{"compound": "alpha-quartz silicon(IV) oxide", "space_group": "P3221", "system": "F_{i}-As_{Si} complex, charge -1, spin 1/2, about C1 symmetry, nucleus: O with 1 Si at 1.60 Å and 1 As at 1.86 Å, 1.86 Å from the atom with the most spin", "method": "r²SCAN on HSE06 geometries", "remark": "this charge is never the stable one; in a test radical the isotropic part was over 25% off the all-electron value", "¹⁷O isotropic hyperfine coupling constant [MHz]": -85.9, "b(¹⁷O) in A∥ = a + 2b [MHz]": -22.0}